Calculations on a Ga atom (bonded to 4 O; to 5 O without the defect; 2.22 Å from the defect) at an O vacancy holding one H (charge +1; as H on metal; the missing O was bonded to 3 Ga; nearest metals Ga at 1.9 Å, Ga at 2.2 Å, Ga at 2.5 Å, Ga at 3.4 Å and Ga at 3.4 Å) in a-InGaO (In:Ga = 1:5) with HSE06 on r²SCAN geometries (remark: such values missed their lab check; a learned potential made the glass; includes a lasting rearrangement of the glass) yield a ⁷¹Ga C_Q of -23.7 MHz.
Calculations on a Ga atom (bonded to 4 O at 1.82 to 1.85 Å) in amorphous Ga-Zn oxide (Ga:Zn = 2:1) (defect-free, quenched sample 8) with LAK on r²SCAN geometries (remark: such values missed their lab check; a learned potential made the glass) yield a ⁷¹Ga C_Q of -7.5 MHz.
With r2SCAN, we obtain for a Ga atom (bonded to 5 O; to 6 O without the defect; 1.86 Å from the defect) at an O vacancy (charge +2; the missing O was bonded to 3 Ga; nearest metals Ga at 1.9 Å, Ga at 1.9 Å, Ga at 2.0 Å, Ga at 3.1 Å and Ga at 3.2 Å) in a-Ga2O3 (remark: such values missed their lab check; a learned potential made the glass) a ⁷¹Ga C_Q of 19.1 MHz and a η_Q of 0.40.